First-principles data

diamond(100)-(2×1) with one H per dimer atom, HF coverage 2.0 nm⁻², 1.01 nm² supercell / r²SCAN+rVV10 (remark: a rebuilt layer, which a real surface needn't reach; from a provisional projection) / average H–F ICOHP of added H bonded to 1 F: -9.35 eV / mean H-F bond order (ICOBI) for added H bonded to 1 F: 0.67
m-ZrO2, substitutional chlorine on the oxygen site adjacent to interstitial oxygen, charge -2, spin 1/2, on the O site with 3 Zr at a mean 2.09 Å, about C1 symmetry, nucleus: O with 3 Zr at 2.10 to 2.19 Å and 1 O at 2.37 Å, part of the defect, 3.4 Å from the atom with the most spin / r²SCAN on HSE06 geometries / CQ(¹⁷O): -1.64 MHz / N↑ − N↓ in the atom's Voronoi cell: 0.008 electrons